With DFT-PBEsol, we obtain for rhombohedral HgMg₃S₃Te [R3m, #160] a volume of 25 Å³ per atom.
With DFT-PBEsol, we obtain for hexagonal V₄PbC₂As [P6̄m2, #187] a volume of 13 Å³ per atom.